Simulation summary

compound; space group; theory; calculated band gap [eV]
Hg3Cd8RuSe12; P1; HSE06; 0.90